First-principles data

Task: estimate the LDA result for Sn3SSeTe [P3m1].
Answer: calculated band-gap energy 0.00 eV